Simulation summary

## InSc<sub>2</sub>Y<sub>2</sub>N<sub>5</sub> (space group I4/mmm), +0.5% biaxial strain in the (001) plane
PBE results
cell volume per atom: 13 Å³/atom

## IrNi3Si4 (space group Pm)
r²SCAN results
cell volume per atom: 13 Å³/atom